According to r2SCAN, Ir at the Σ19 (116)[1-10] symmetric tilt grain boundary in bcc Mo (substituting on the most open Mo site, one solute atom per 0.61 nm²) (remark: this method missed its lab check) has a dopant or impurity segregation energy, bulk Mo substitutional site as zero (negative if trapped) of -0.59 eV.